Pb8SeS5Te2 (Fmm2)
functional: r2SCAN
remark: doubtful
directionally averaged hole effective mass (harmonic mean): 0.184 m0